Simulation summary

Task: estimate the OFR2 result for RuO2 in P42/mnm.
Answer: N(E) within ~0.2 eV of E$_F$ 0.556 states/eV per atom

Q: What does DFT (PBEsol) give for GeO$_2$ in Pbca?
A: The directionally averaged hole effective mass (harmonic mean) is 4.105 m_0.